Simulation summary

compound & space group & case & functional & remark & result \\
\hline
BiSb$_5$S$_2$Te$_7$ & P1, triclinic & Sn-on-Sb substitution (site 2 of 5), site fraction 1/10 & optB88-vdW & doubtful: it includes the strain energy of another functional's geometry & substitution energy -0.18 eV \\
ordered MoSe$_{1.75}$S$_{0.25}$ & R3m, rhombohedral & freestanding sheet, thickness of 2 layers & HSE06+D3 & - & theoretical band gap 1.85 eV \\